Within transition-state theory on rev-vdW-DF2//r2SCAN+rVV10, the reaction O-H* + Ru(EtCp)2 → O-Ru(EtCp)* + EtCpH (Ru(EtCp)2 = bis(ethylcyclopentadienyl)ruthenium) at a full inhibitor layer of acetylacetone (enol) (bound by Hacac → C5H7O2* + H*; 0.7 per nm²) on amorphous SiO2 with 4.1 OH per nm² (1.45 nm² cell, gas at 10 Pa) (remark: not checked against measurements; one patch of a glass that a learned potential made; the slab has a lower form; with estimated vibrations) is found to have an activation energy of the reaction from the adsorbed state, from the local Arrhenius slope at 250 °C of 1.92 eV, a log10 of the rate constant from the adsorbed state in s⁻¹ at 250 °C of -7.4, a log10 of the reverse rate constant in s⁻¹ at 250 °C of 1.7, an Ea for desorption of the gaseous product (Arrhenius, 250 °C) of 1.99 eV, a log10(k_des/s⁻¹) of the gaseous product at 250 °C of -1.4 and a log10 of the one-way (forward) rate per site in s⁻¹ at 250 °C, with no reverse reaction of -13.2.